{"formula": "nitrided SiO2 on Si(001)", "case": "Si atom (bonded to 3 O at 1.61 to 1.62 Å and 1 Cl at 2.00 Å; bonded to the added Cl; 5.6 Å into the amorphous SiO2 from the other interface) at a Si dangling bond (backed by three O) with added Cl (charge 0; 5.7 Å into the amorphous SiO2 from the interface) in a stack", "xc": "HSE06 ΔSCF", "remark": "atoms' shifts narrowly missed their lab check; one small model of the interface; the frozen core made Si's shifts 12% too large in test molecules; includes this model's interface dipole", "ΔEB(Si 2p) referenced to the mean EB inside the Si without the defect [eV]": 4.22}